Calculated properties

Within PBEsol, LaYPt₂ in Amm2, No. 38 is found to have an electrical resistivity at 300 K of 17.7 μΩ cm.

SrMgAl₂Ge₂ in P3̄m1, No. 164 was studied in PBEsol, where its electrical resistivity at 300 K equals 14.7 μΩ cm.

Mo₂GaC in P6̄m2, No. 187 was studied in PBEsol, where its electrical resistivity at 300 K equals 25.2 μΩ cm.

Within r²SCAN, LiRh₆Si₄ in P6̄m2, No. 187 is found to have an electrical resistivity at 300 K of 28.7 μΩ cm.

Within PBEsol, BaPdSn in P6₃/mmc, No. 194 is found to have an electrical resistivity at 300 K of 72.7 μΩ cm.

Within r²SCAN, Sr2PtGe in Amm2 is found to have an electrical resistivity at 300 K of 64.0 μΩ cm.

Within PBEsol, Sr₂Cd₂SiGe in P4mm, No. 99 (on the lattice of Sr2Mg2SiGe) (remark: doubtful) is found to have an electrical resistivity at 300 K of 72.4 μΩ cm.

Within PBEsol, Ir2CuZn4 in Cmmm is found to have an electrical resistivity at 300 K of 6.4 μΩ cm.